DFT results

Formula	Space group	System	Method	Remark	Result
FeRh2Pt	I-4m2	-	PBEsol+DMFT	-	long-time d-shell moment in the paramagnet (maximum over sites) 2.672 Bohr magnetons; max. instantaneous d moment 2.890 Bohr magnetons
Sc2Pd2Sn	No. 127	(100) facet, film 3.7 angstroms in thickness	PBEsol+DMFT	-	long-time d-shell moment in the paramagnet (maximum over sites) 0.018 Bohr magnetons; max. instantaneous d moment 0.742 Bohr magnetons; mass enhancement factor 1.006
ScSbNi2O6	R3	-	PBEsol+DMFT	-	long-time d-shell moment in the paramagnet (maximum over sites) 1.882 Bohr magnetons; max. instantaneous d moment 1.918 Bohr magnetons
L21 TiCo2Al	-	substitutional Sn impurity at the Al site, substituted fraction x = 1/8	PBEsol+DMFT	-	long-time d-shell moment in the paramagnet (maximum over sites) 0.430 Bohr magnetons; max. instantaneous d moment 1.583 Bohr magnetons
D019 WCo3	-	substitutional Ir impurity at the W site, substituted fraction x = 1/6	PBEsol+DMFT	-	long-time d-shell moment in the paramagnet (maximum over sites) 0.274 Bohr magnetons; max. instantaneous d moment 1.474 Bohr magnetons
Ba2RhNi	No. 160	-	PBEsol+DMFT	-	long-time d-shell moment in the paramagnet (maximum over sites) 0.194 Bohr magnetons; max. instantaneous d moment 1.011 Bohr magnetons; mass enhancement factor 1.191
TiMnPtAl	F-43m	Ir substituting for Pt, 1 in 8	PBEsol+DMFT	-	long-time d-shell moment in the paramagnet (maximum over sites) 1.988 Bohr magnetons; max. instantaneous d moment 2.545 Bohr magnetons
CaCo2SiP	No. 107	-	PBEsol+DMFT	-	long-time d-shell moment in the paramagnet (maximum over sites) 0.174 Bohr magnetons; max. instantaneous d moment 1.360 Bohr magnetons
Mn8Al7As	No. 139	dopants close together	PBEsol+DMFT	-	long-time d-shell moment in the paramagnet (maximum over sites) 2.578 Bohr magnetons; max. instantaneous d moment 2.986 Bohr magnetons
L10 CoPt	No. 123	substitutional Mn impurity at the Pt site, 25% Mn doping	PBEsol+DMFT	-	long-time d-shell moment in the paramagnet (maximum over sites) 3.914 Bohr magnetons; max. instantaneous d moment 4.018 Bohr magnetons
Sc2MnGe2	No. 127	-	PBEsol+DMFT	not the ground state	long-time d-shell moment in the paramagnet (maximum over sites) 3.201 Bohr magnetons; max. instantaneous d moment 3.421 Bohr magnetons
Co3NiAs3S5	No. 146	neutral S-site vacancy (site 2 of 3), supercell of 24 atoms	PBEsol+DMFT	-	long-time d-shell moment in the paramagnet (maximum over sites) 0.484 Bohr magnetons; max. instantaneous d moment 1.426 Bohr magnetons
Rh3Sn	No. 69	-	PBEsol+DMFT	-	long-time d-shell moment in the paramagnet (maximum over sites) 0.225 Bohr magnetons; max. instantaneous d moment 1.259 Bohr magnetons; mass enhancement factor 1.255
Ni8CrIn7	Cmmm	middle pair	PBEsol+DMFT	-	long-time d-shell moment in the paramagnet (maximum over sites) 4.132 Bohr magnetons; max. instantaneous d moment 4.253 Bohr magnetons
AlB2-type chromium diboride	-	substitutional Sb impurity at the Cr site, substituted fraction x = 1/8	PBEsol+DMFT	-	long-time d-shell moment in the paramagnet (maximum over sites) 1.837 Bohr magnetons; max. instantaneous d moment 2.573 Bohr magnetons
La2Rh4NiAs3	No. 21	substitutional Au impurity at the Rh site (site 2 of 3), substituted fraction x = 1/12	PBEsol+DMFT	-	long-time d-shell moment in the paramagnet (maximum over sites) 0.323 Bohr magnetons; max. instantaneous d moment 1.218 Bohr magnetons
chalcopyrite AgInS2	I-42d	Nb substituting for In, 1 in 10	PBEsol+DMFT	-	long-time d-shell moment in the paramagnet (maximum over sites) 1.665 Bohr magnetons; max. instantaneous d moment 2.127 Bohr magnetons
Hf2Zr2Ir2CoNi	No. 115	-	PBEsol+DMFT	-	long-time d-shell moment in the paramagnet (maximum over sites) 0.806 Bohr magnetons; max. instantaneous d moment 1.552 Bohr magnetons; mass enhancement factor 1.548
HfTiMo2N4	C2/m	neutral Hf vacancy, 32-atom cell	PBEsol+DMFT	-	long-time d-shell moment in the paramagnet (maximum over sites) 0.195 Bohr magnetons; max. instantaneous d moment 1.688 Bohr magnetons
K6CuSi2O8	No. 2	substitutional F impurity at the O site (site 4 of 4), substituted fraction x = 1/16	PBEsol+DMFT	-	long-time d-shell moment in the paramagnet (maximum over sites) 0.825 Bohr magnetons; max. instantaneous d moment 0.930 Bohr magnetons
Co2Cu2Al	No. 139	(001) facet, film 21.3 angstroms in thickness	PBEsol+DMFT	-	long-time d-shell moment in the paramagnet (maximum over sites) 0.578 Bohr magnetons; max. instantaneous d moment 1.445 Bohr magnetons; mass enhancement factor 1.891
Cr2MoVN4	P-6m2	-	PBEsol+DMFT	-	long-time d-shell moment in the paramagnet (maximum over sites) 0.632 Bohr magnetons; max. instantaneous d moment 1.983 Bohr magnetons; mass enhancement factor 1.665
CrMn3S6	No. 148	substitutional Ti impurity at the Mn site (site 2 of 2), substituted fraction x = 1/9	PBEsol+DMFT	-	long-time d-shell moment in the paramagnet (maximum over sites) 4.200 Bohr magnetons; max. instantaneous d moment 4.283 Bohr magnetons
Heusler Co2FeSi	-	-	PBEsol+DMFT	-	long-time d-shell moment in the paramagnet (maximum over sites) 2.481 Bohr magnetons; max. instantaneous d moment 2.696 Bohr magnetons